Computed values

compound	symmetry	system	functional	remark	near-Fermi-level density of states (DOS, window half-width ≈ 0.4 eV) [states/eV per atom]
BaIrRhO<sub>6</sub>	P312	Li<sub>i</sub><sup>×</sup>, supercell size: 27 atoms	LDA	doubtful: the average over energy may be far from the value at the Fermi level itself, and can even change the other way	0.724
Ru<sub>6</sub>Pt	C2/m	H<sub>i</sub><sup>×</sup>, supercell size: 35 atoms	HSE	-	0.754
In3NPSb	Cm	neutral In vacancy (site 5 of 6), 36-atom cell	HISS	-	0.057
Sr<sub>2</sub>Pt<sub>4</sub>NiGe<sub>3</sub>	P-4m2	-	HSE	-	0.491